1. cubic Sc2O3 in Ia-3, Br on O's site: DD-RSH-CAM distance between Br and its nearest neighbor Sc in the +1 charge state 2.40 Å, bromine displacement from the lattice site in the +1 charge state 0.37 Å, distance between Br and its nearest neighbor Sc in the 0 charge state 2.43 Å, bromine displacement from the lattice site in the 0 charge state 0.37 Å, distance between Br and its nearest neighbor Sc in the -1 charge state 2.42 Å, bromine displacement from the lattice site in the -1 charge state 0.35 Å